Within r2SCAN, HfCoNiZn (#216) is found to have an average Bader volume per Hf atom of 12.8 Å³, an average Bader volume per Co atom of 14.2 Å³, an average Bader volume per Ni atom of 14.6 Å³ and an average Bader volume per Zn atom of 12.8 Å³.
Within r2SCAN+rVV10, Sr6AsP2I3 (#12) is found to have an occupation n_4s per As atom of 1.8, a centre of gravity of the occupied As 4s states with respect to the top of the valence band of -8.60 eV, an occupation n_4p per As atom of 5.0, a centre of gravity of the occupied As 4p states with respect to the top of the valence band of -0.44 eV, an occupation n_3p per P atom of 5.0 and a centre of gravity of the occupied P 3p states with respect to the top of the valence band of -0.56 eV.
Sc4AuC2S (P-6m2) was studied in r2SCAN, where its Θ_CW equals 89 K.
NiCu2Zn6 (P-3m1) was studied in r2SCAN, where its occupation n_3d per Ni atom equals 9.1, its Ni 3d-band center vs. E_F (occupied states) equals -1.66 eV, its occupation n_3d per Cu atom equals 9.8, its Cu 3d-band center vs. E_F (occupied states) equals -3.49 eV, its occupation n_3d per Zn atom equals 10 and its Zn 3d-band center vs. E_F (occupied states) equals -7.85 eV.
C10H8O4 (C2/c) was studied in r2SCAN+rVV10 shifted to the HSE06 gap, where its index of refraction along b at a wavelength of 589 nm equals 1.66, its refractive index (589 nm, 54° from c) equals 1.70 and its refractive index at 589 nm in a direction 17° from the a axis equals 1.82.
Within r2SCAN, Ag2AsS2 (Pc) is found to have a DOS effective mass m_d* of the conduction band of 0.55 m_e, a CB effective density of states at room temperature of 1e+19 cm⁻³, an energy of the next conduction band above the lowest one of 0.41 eV, an effective mass (holes) of 1.3 m_e, a valence band DOS mass of 1.9 m_e and an effective density of states in the valence band at room temperature of 6.3e+19 cm⁻³.
YbBi2O4I (P4/mmm) was studied in r2SCAN, where its band-gap shift per unit pressure equals 133 meV/GPa, its calculated band-gap deformation potential dE_g/d ln V equals -8.92 eV, its calculated dE_g^dir/d ln V equals -8.99 eV, its log-log slope of magnetic moment versus volume equals -0.06 and its bulk modulus (K) equals 67.3 GPa.
Lu2S2BrCl (#25) was studied in r2SCAN+rVV10, where its effective mass of electrons equals 0.70 m_e.
Within r2SCAN, Rb3CaMg2F9 (#164) is found to have an average Bader volume per Rb atom of 22.5 Å³, an average Bader volume per Ca atom of 11.1 Å³, an average Bader volume per Mg atom of 4.6 Å³ and an average Bader volume per F atom of 14.6 Å³.
AgZn5Al (#15) was studied in r2SCAN, where its E_form equals 0.06 eV atom⁻¹.
Cs2BiSb2 (Fmmm) was studied in r2SCAN+rVV10, where its E_hull equals 30 meV atom⁻¹, its cohesion energy equals 2.41 eV atom⁻¹, its theoretical density equals 5.02 g cm⁻³ and its formation energy per atom including spin-orbit coupling equals -0.481 eV atom⁻¹.
Within r2SCAN, Ca3AgGa2 (#65) (remark: metallic, and in good metals electrons carry most of the heat) is found to have a K/μ of 1.83, a longitudinal speed of sound of 4.18 km/s, a transverse elastic wave velocity v_t of 2.35 km/s, an average elastic wave velocity v_m of 2.61 km/s, a θ_D of 268 K and a theoretical minimum κ_L of 0.59 W m-1 K-1.